Computed values

one N atom replacing one O atom in a-InGaZnO4, charge 0, with N bonded to In at 2.09 Å, Zn at 2.17 Å, In at 2.23 Å, In at 2.30 Å by r²SCAN (remark: a learned potential made the glass) → Bader charge of that N -1.15 e
amorphous SiO2 surface bearing 4.1 OH groups per nm², reaction Ru(chd)(CO)3 → Ru(chd)(CO)2* + CO (Ru(chd)(CO)3 = tricarbonyl(1,3-cyclohexadiene)ruthenium), 1.45 nm² cell, gas at 10 Pa by transition-state theory on optB88-vdW//r2SCAN+rVV10 (remark: r2SCAN+rVV10 missed its lab check on sticking probabilities; a lower path may exist; one patch of a glass that a learned potential made; the slab has a lower form; with estimated vibrations) → Arrhenius activation energy of the reaction from the adsorbed state (250 °C) 1.73 eV, log10 of the rate constant of the reaction from the adsorbed state in s⁻¹ (250 °C) -1.8, log10 of the reverse rate constant in s⁻¹ (250 °C) 11.7, log10 of the reaction probability per collision (250 °C) -10.7